Simulation summary

Compound, Symmetry, System, Functional, Remark, ⁹¹Zr isotropic hyperfine coupling constant [MHz]
m-zirconia, -, "Ga-Si pair (Ga_{Zr}–Si_{Zr}), charge 0, spin 1/2, about C1 symmetry, nucleus: Zr with 7 O at 2.06 to 2.22 Å, 2.22 Å from the atom with the most spin", PBEsol on HSE06 geometries, "a lower, rearranged state exists; the isotropic part is numerically unsure by about 3 MHz; the isotropic part lacks core polarization", 8.78
HZO (HfZrO4), "Pc, no. 7", "Al-Y pair (Al_{Hf}–Y_{Hf}), polar orthorhombic phase, Hf and Zr in alternate (001) planes, charge -1, spin 1/2, about C1 symmetry, nucleus: Zr with 7 O at 2.02 to 2.33 Å, 2.33 Å from the atom with the most spin", r2SCAN on HSE06 geometries, this charge is never the stable one; the isotropic part is numerically unsure by about 3 MHz; the isotropic part lacks core polarization; in a test radical the isotropic part was over 25% off the all-electron value, 4.42